{"formula": "amorphous HfO2 with 6.7 OH per nm²", "case": "surface Hf atom (bonded to 6 O, and to Br of the adsorbate; 3.1 Å below the adsorbate-free surface's top heavy atom) beside reacted SiBr4 (split into Br3Si (on O) and Br (on Hf)), coverage 0.84 per nm²", "xc": "r²SCAN ΔSCF on r²SCAN+rVV10 geometries", "remark": "its lab check passed, but had no case like this; one small patch, and a learned potential made the glass; its calibration, in a metal, may not carry over; other products may be lower; less sure for a transition metal in a compound", "core-level Hf 4f7/2 binding energy (from the vacuum level of the adsorbate-free surface, calibrated to one measured line) [eV]": 21.07}